Computed values

[ωB97X-D3(BJ)] gaseous Co(vtms)(CO)(NO)⁻, doublet, anion of: carbonyl(nitrosyl)(vinyltrimethylsilane)cobalt: Hirshfeld charge on the Co atom = -0.01 e, Hirshfeld charge on the vinyltrimethylsilane ligand = -0.38 e, Hirshfeld charge on the carbonyl ligand = -0.23 e, Hirshfeld charge on the nitrosyl ligand = -0.38 e, Hirshfeld spin population on the Co atom = -0.99, Hirshfeld spin population on the vinyltrimethylsilane ligand = 0.37